Simulation summary

r2SCAN gives the point defect Ga<sub>Al</sub> (next to 9 Al and 3 Ni) in nickel monoaluminide (NiAl) (space group No. 164) (1 out of 27) (remark: doubtful) a substitution energy of -0.6 eV. HSE06 predicts that Zn<sub>2</sub>Pd<sub>3</sub>Ti (space group No. 123) (remark: doubtful: it includes the strain energy of another functional's geometry) has an energy of formation of -0.7 eV/atom. vdW-DF-C09 predicts that the point defect As<sub>P</sub> (site 2 of 2) in lithium titanium pyrophosphate (LiTiP<sub>2</sub>O<sub>7</sub>) (space group No. 4) (1 out of 8) has a net spin moment of the cell of 2 μB and a largest spin moment on one atom of 0.876 μB. r²SCAN+D3(BJ) predicts that a (100) slab of SnPtRhSc (space group No. 119) (4.2-Å-thick slab) has a density of states within about 0.2 eV of the Fermi level of 0.440 states/eV per atom. r2SCAN predicts that the neutral point defect Sn<sub>i</sub> in Sn<sub>2</sub>Pt<sub>9</sub>Sb (space group No. 123) (24-atom supercell, elemental reference states) (remark: doubtful) has a defect formation energy of 8.1 eV. SOGGA predicts that the point defect Cu<sub>Zn</sub> in Sn<sub>2</sub>Zn<sub>2</sub>PSb<sub>3</sub> (space group No. 5) (1 out of 8) (remark: doubtful: it includes the strain energy of another functional's geometry) has a substitution energy of 0.4 eV. PBE0 predicts that the neutral point defect V<sub>Ag</sub> (site 2 of 2) in AgH<sub>2</sub>SO<sub>5</sub> (space group No. 2) (supercell of 36 atoms) has a calculated gap between filled and empty levels of 2.012 eV, a net spin moment of the cell of 1 μB and a largest spin moment on one atom of 0.528 μB. HSE06 gives a (010) slab of AlAg<sub>2</sub> (space group No. 11) (7.5-Å-thick slab) (remark: doubtful: it includes the strain energy of another functional's geometry) a surface energy of 1.0 J/m2. r2SCAN gives the neutral point defect V<sub>Mo</sub> (site 1 of 2) in Co<sub>3</sub>Ru<sub>3</sub>Mo<sub>2</sub> (space group No. 38) (supercell of 32 atoms) a mean outward shift of the defect site's first shell of neighbours of -0.033 Å and a largest shift of a host atom of 0.106 Å. PBEsol predicts that a (10-10) slab of Pb<sub>2</sub>MgS<sub>3</sub> (space group No. 164) (13.8-Å-thick slab) has a surface energy of 0.5 J/m2. PBEsol predicts that the point defect Pb<sub>Ga</sub> (site 2 of 2) in Al<sub>4</sub>Ga<sub>3</sub>BN<sub>8</sub> (space group No. 8) (1 out of 12) has a net spin moment of the cell of 0.993 μB and a largest spin moment on one atom of 0.194 μB. r²SCAN+rVV10 gives SnPt<sub>4</sub>Zr<sub>4</sub>GeSi<sub>2</sub> (space group No. 6) a mean electron mass of 1.04 m_e. AM05 gives AgPd<sub>4</sub>La<sub>2</sub>Si<sub>3</sub> (space group No. 115) a density of states within about 0.4 eV of the Fermi level of 0.579 states/eV per atom. PBEsol gives a (110) slab of CoRh (space group No. 141) (5.1-Å-thick slab) a net moment of 1.3 μB/atom. HISS gives a (100) slab of IrTi<sub>2</sub>Si<sub>2</sub> (space group No. 127) (6.1-Å-thick slab) a work function of 4.4 eV. sX-LDA gives a (110) slab of PtSrBa (space group No. 216) (10.5-Å-thick slab) (remark: doubtful: it includes the strain energy of another functional's geometry) a surface energy of 0.5 J/m2. LDA gives the point defect Ge<sub>Mn</sub> (site 1 of 2) in CrMn<sub>4</sub>Se<sub>8</sub> (space group No. 166) (1 out of 8) (remark: doubtful: it includes the strain energy of another functional's geometry) a substitution energy of 0.5 eV. r²SCAN+rVV10 gives In<sub>2</sub>Cu<sub>2</sub>SiS<sub>6</sub> (space group No. 9) a calculated widest gap near the Fermi level of 0.744 eV and a calculated gap between filled and empty levels of 0.744 eV. HSE06 predicts that a (110) slab of Sc<sub>8</sub>C<sub>2</sub>N<sub>3</sub> (space group No. 12) (16.6-Å-thick slab) has a calculated band gap of 0.0 eV. MEAM (force field) predicts that Ni<sub>6</sub>Fe<sub>6</sub>CoMn<sub>3</sub> (space group No. 107) has a volume of 12 Å³/atom. PBEsol predicts that a neutral Sn-on-Ti antisite in a sheet of ZrTiSnS6 (36-atom cell, from the pure elements) has a defect formation energy of 2.8 eV. r2SCAN predicts that Sr2Ca2MgAg (space group P-1) (remark: doubtful: the cell and its end members may not have kept one structure) has an energy of mixing from SrCaAg and SrCaMg in the C2/m structure of 14.34 meV/atom. optPBE-vdW predicts that the neutral point defect V<sub>Sc</sub> (8-fold site) in GaRh<sub>4</sub>Sc<sub>3</sub> (space group No. 166) (supercell of 32 atoms) has a density of states within about 0.4 eV of the Fermi level of 0.337 states/eV per atom. r2SCAN predicts that a (100) slab of Hg<sub>4</sub>MgSTe<sub>4</sub> (space group No. 119) (6.8-Å-thick slab) has a surface energy of 0.2 J/m2.